First-principles data

Rb3Nd2PmS6 (C2/m) / r2SCAN+rVV10 (remark: 4f levels left out) / energy above hull: 0.0 meV/atom / density: 4.22 g/cm³